{"compound": "amorphous GeSe", "system": "reaction Ge-Se + H2 → Ge-H + H-Se of one molecule with one Ge-Se bond, at one 2.38 Å bond picked as typical, with the attacked Ge bonded to 2 Se and 2 Ge, and the leaving Se to 2 Ge at an angle of 105° to the bond, at the transition state", "method": "r2SCAN+rVV10", "remark": "a learned potential made the glass; other bonds change too", "distance from the attacked Ge to the leaving Se [Å]": 2.67, "distance from the attacked Ge to the molecule's attacking H [Å]": 2.30, "distance from the molecule's attacking H to the transferred H [Å]": 2.00, "distance from the leaving Se to the transferred H [Å]": 1.48}
{"compound": "amorphous-phase GeSe2", "system": "reaction Ge-Se + HBr → Ge-Br + H-Se of one molecule with one Ge-Se bond, one typical site with d(Ge–Se) = 2.65 Å, CN(attacked Ge) = 3 Se, CN(leaving Se) = 3 Ge, ∠Ge–Se–Ge = 97° and 105° to this bond, evaluated in the reactant complex", "method": "r2SCAN+rVV10", "remark": "a learned potential made the glass", "distance from the attacked Ge to the leaving Se [Å]": 2.65, "distance from the attacked Ge to the molecule's Br [Å]": 3.70, "distance from the molecule's Br to the transferred H [Å]": 1.45, "distance from the leaving Se to the transferred H [Å]": 7.00}